r2SCAN+rVV10 with HSE06 band edges run on LaAlO₃(110) (Pm-3m)/BN(110) (F-43m) heterojunction finished: valence band offset of LaAlO₃ with respect to BN = -1.88 eV, conduction band offset of LaAlO₃ with respect to BN = -2.80 eV
r2SCAN+rVV10 with HSE06 band edges run on ThOSe(001) (P4/nmm)/Gd₃BiO₃(100) (C2/m) heterojunction (remark: 4f levels left out) finished: valence band offset of ThOSe with respect to Gd₃BiO₃ = -1.86 eV, conduction band offset of ThOSe with respect to Gd₃BiO₃ = -1.17 eV
r2SCAN+rVV10 with HSE06 band edges run on Ca₂Ta₂O₇(110) (Fd-3m)/CdS(110) (F-43m) heterojunction finished: valence band offset of Ca₂Ta₂O₇ with respect to CdS = 0.333 eV, conduction band offset of Ca₂Ta₂O₇ with respect to CdS = 1.93 eV
r2SCAN+rVV10 with HSE06 band edges run on Fm-3m NaH(100) on Pna21 MgGeN2(010), fit 2 finished: valence band offset of NaH with respect to MgGeN₂ = -0.263 eV, conduction band offset of NaH with respect to MgGeN₂ = 0.467 eV